Simulation summary

MACE-MPA-0 (machine-learned potential) run on GaLiSe4Sn (I-4, tetragonal) (remark: without LO-TO splitting) finished: ω_max(Γ) = 292 cm-1